DFT results

triclinic C₆H₂₀CuN₄O₆ (space group P1̄, #2); r2SCAN+rVV10; average copper spin moment with its induced spin polarisation included 1 Bohr magnetons